DFT results

hexagonal TaN (#187), substrate-free layer, 1.3 nm thick, parallel to the (0001) plane, 9 atomic layers, Ta-terminated on both sides, ordered Cl adlayer of 6.7 atoms/nm² on the top surface, T = 300 K, transport along [1-100] by r²SCAN (remark: not checked against measurements; a slightly lower magnetic state may exist; the adsorbed atoms are so close that they probably repel and overlap; for the clean film: magnetic here, unlike the bulk, perhaps spuriously; for the clean film: functionals differ widely on its moments; for the clean film: not relaxed again in its lowest spin state; for the clean film: another spin state competes) -> ballistic conductance normalized to the clean-film value in the same crystallographic direction 0.761
tetragonal TaP (#109), substrate-free layer, 1.14 nm thick, parallel to the (001) plane, non-symmetric slab, 8 layers of atoms, tantalum-terminated upper face decorated with ordered chlorine adatoms (9 nm⁻²), at 300 K, current parallel to the less resistive <100> axis in the film plane by r²SCAN (remark: not checked against measurements; for the clean film: magnetic here, unlike the bulk, perhaps spuriously; for the clean film: functionals differ widely on its moments) -> ballistic conductance normalized to the clean-film value in the same crystallographic direction 1.38
Co (P63/mmc), free-standing 0.79 nm thick (0001) film, 4 atomic layers, with 9.6 H atoms/nm² adsorbed in an ordered layer on the top face, 300 K, current along [11-20] by r²SCAN on rescaled PBEsol geometries (remark: not checked against measurements; for the clean film: a lower magnetic state may have been missed) -> ballistic conductance normalized to the clean-film value in the same crystallographic direction 0.709
orthorhombic TiSi2 (#70), substrate-free layer, 0.87 nm thick, parallel to the (111) plane, a<b<c axis convention, 14 atomic layers, both sides ending in Si with the cut 0.28 Å above the next Si layer, ordered layer of adsorbed O (4.4 atoms/nm²) on the top surface, evaluated at 300 K for current along [1-10] by RPBE on rescaled r²SCAN geometries (remark: not checked against measurements; partly reconstructed from the ideal cut; for the clean film: partly reconstructed from the ideal cut) -> ballistic conductance normalized to the clean-film value in the same crystallographic direction 0.853
NbP (I41md), free-standing 0.66 nm thick (112) film, 6 atomic layers, unlike faces with the top one Nb-terminated, with 3.4 O atoms/nm² adsorbed in an ordered layer on the top face, 300 K, current along [11-1] by r²SCAN (remark: not checked against measurements; for the clean film: magnetic here, unlike the bulk, perhaps spuriously; for the clean film: functionals differ widely on its moments) -> ballistic conductance normalized to the clean-film value in the same crystallographic direction 1.49
tetragonal CuAl2 (#140), substrate-free layer, 1.12 nm thick, parallel to the (101) plane, 18 atomic layers thick, terminated on each side by Al 0.34 Å above the next Cu plane before relaxation, ordered top-side O adsorption at 4.3×10¹⁴ atoms/cm², [010] transport at 300 K by PBEsol on rescaled r²SCAN geometries (remark: not checked against measurements; for the clean film: partly reconstructed from the ideal cut) -> ballistic conductance normalized to the clean-film value in the same crystallographic direction 0.857